DFT results

CsCd13 in Fm-3c was studied in r2SCAN meta-GGA, where its density equals 7.82 g/cm³, its energy above competing phases equals -27 meV/atom, its cohesive energy equals 1.13 eV/atom and its states at Fermi level equals 0.21 per eV per atom.
Within r²SCAN+rVV10, Zr2HS3Br3 in Cm is found to have a density of 3.82 g/cm³, an energy above competing phases of 50 meV/atom and a cohesive energy of 4.50 eV/atom.
Within r²SCAN+rVV10, HfTaC2 in P4/nmm is found to have a density of 13.64 g/cm³, an energy above competing phases of 33 meV/atom, a cohesive energy of 8.54 eV/atom and a states at Fermi level of 0.22 per eV per atom. As measured, Ta0.5Hf0.5C (alloy, rock salt, Fm-3m) has a density of 13.6 g/cm³ (X-ray diffraction).
Ba2MnCd3Sb4 in P3m1 was studied in r²SCAN+rVV10, where its density equals 6.06 g/cm³, its energy above competing phases equals 26 meV/atom and its cohesive energy equals 2.98 eV/atom.
Within r2SCAN meta-GGA, ThSi4O10 in P4/ncc is found to have a density of 3.64 g/cm³, an energy above competing phases of 138 meV/atom and a cohesive energy of 6.66 eV/atom.
Within r²SCAN+rVV10, RbCaHF2 in P4/mmm is found to have a density of 3.13 g/cm³, an energy above competing phases of 4 meV/atom and a cohesive energy of 4.11 eV/atom.
KCO in I4/mmm was studied in r2SCAN meta-GGA, where its density equals 2.30 g/cm³, its energy above competing phases equals 357 meV/atom and its cohesive energy equals 4.70 eV/atom.
Ca2YOF5 in Imm2 was studied in r2SCAN meta-GGA, where its density equals 3.88 g/cm³ and its cohesive energy equals 5.92 eV/atom.
ordered Cs0.5Rb0.5ClF in I4mm was studied in r2SCAN meta-GGA, where its density equals 3.37 g/cm³, its energy above competing phases equals 8 meV/atom and its cohesive energy equals 2.96 eV/atom.
EuS2 in P21/c was studied in r2SCAN meta-GGA, where its density equals 5.44 g/cm³, its energy above competing phases equals 38 meV/atom, its cohesive energy equals 4.36 eV/atom and its states at Fermi level equals 1.10 per eV per atom.
BaCu2O2 in I41/amd was studied in r2SCAN meta-GGA, where its density equals 5.98 g/cm³, its energy above competing phases equals -4 meV/atom and its cohesive energy equals 4.60 eV/atom.
Within r2SCAN meta-GGA, ThAu2As2 in P-3m1 is found to have a density of 11.31 g/cm³, an energy above competing phases of 72 meV/atom, a cohesive energy of 4.38 eV/atom and a states at Fermi level of 0.01 per eV per atom.
Tl2In2Te3 in R-3m was studied in r²SCAN+rVV10, where its density equals 6.77 g/cm³, its cohesive energy equals 2.86 eV/atom and its states at Fermi level equals 0.05 per eV per atom.
Within r²SCAN+rVV10, RbOsP in P4/nmm is found to have a density of 5.67 g/cm³ and a cohesive energy of 4.72 eV/atom.
Within r²SCAN+rVV10, lithium niobate-type MgTiO3 is found to have a density of 3.95 g/cm³, an energy above competing phases of 21 meV/atom and a cohesive energy of 6.33 eV/atom. When MgTiO3 (R-3) is measured, the density is 3.91 g/cm³ (298 K).
Within r²SCAN+rVV10, Ba3I5Cl in Imm2 is found to have a density of 4.48 g/cm³ and a cohesive energy of 3.88 eV/atom.